With TASK, we obtain for an O vacancy near the interface of amorphous HfO2 on amorphous InGaZnO4 (0.8 Å into the amorphous InGaZnO4 from interface 1) (remark: one site in one model; one charge is only metastable; the glass itself may hold the carrier; a nearby site is lower; a lower state of another sort isn't counted; includes a wider rearrangement of the stack; a lower structure may be missing; the same calculation in HSE06 missed its lab check) a defect level (+2/0) above EV of a-InGaZnO4 of 2.48 eV.
Calculations on Cl_i migration in orthorhombic RhSi (space group Pnma, orthorhombic) (at rest Cl takes a site of Si and pushes that atom out) with r²SCAN+rVV10 on rescaled r²SCAN geometries (remark: not checked against measurements; the small cell strains the saddle, raising its energy; the barrier for three-dimensional diffusion is at rougher settings; one hop wasn't confirmed by a DFT saddle, so a barrier may be higher) yield an activation barrier for 3D migration neglecting zero-point vibrational energy of 1.59 eV and a ZPE-corrected 3D migration barrier (ZPE from r2SCAN) of 1.58 eV.
Calculations on the Ge-vacancy pair (Ge_La–v_La) in A-type La2O3 (charge -2, atom: Ge with 4 O at 1.76 to 1.80 Å, part of the defect) with PBEsol ΔSCF on r²SCAN geometries (remark: such values missed their lab check) yield a Ge 2p XPS chemical shift vs. Ge on the La site (q = +1) of -0.48 eV.
Calculations on an Au-for-Ga substitution (Au_Ga) in luzonite-type Ga0.75Al0.25As (an ordered alloy) with DD-RSH-CAM (remark: a lower state may be missing) yield a highest stable defect charge state of 0.00 e.
Calculations on an O atom (bonded to 4 Zn at 1.96 to 2.03 Å) in amorphous indium gallium zinc oxide with an atomic ratio of In:Ga:Zn = 2:1:3 (defect-free, quenched sample 4) with DFT (r2SCAN) (remark: such values missed their lab check; a learned potential made the glass) yield a ¹⁷O quadrupolar coupling constant C_Q of 3.52 MHz and an electric-field-gradient (EFG) asymmetry η of 0.50.
With ωB97M-V//ωB97X-D3(BJ), we obtain for the gas-phase dissociative ionization e⁻ + Bi(NMe2) → Bi + NMe2⁺ (rearranged) + 2 e⁻ (remark: not checked against measurements; a ground state's spin is unsure) a 0 K thermochemical limit for the reaction of 7.32 eV.
Calculations on the reaction AsH3(g) + H* → AsH2* + H2(g) (exchange with a surface group; the two bonds swap partners) at a surface Sn atom next to Ge on hydrogen-passivated germanium (001) surface with 2×1 periodicity (2.56 nm² cell) with ωB97M-V//r²SCAN+rVV10 (remark: not checked against measurements) yield an adsorption energy before reaction, E(adsorbed) − E(separated) of -0.25 eV, an E(separated products) − E(separated reactants) of -0.59 eV, a reaction energy from separated reactants to adsorbed products, before desorption of -0.67 eV and an energy cost of desorbing the gaseous product from the surface of 0.09 eV.
With PBEsol ΔSCF on r²SCAN+rVV10 geometries, we obtain for an O atom (bonded to O and 2 Hf of the surface) of adsorbed atomic O on HfO2(-111) (monoclinic, hydroxylated, 2.3 terminal OH + 2.3 bridging OH + 2.3 H2O per nm²) (coverage 0.76 per nm²) (remark: its lab check passed, but had no case like this; less sure, as electrons probably drifted into a level that the hole pulls down) a binding energy Eb of the oxygen 1s level with respect to the vacuum level of the surface without adsorbates (calibrated to one measured line) of 537.10 eV and an O 1s CLS relative to the substrate component of 2.21 eV.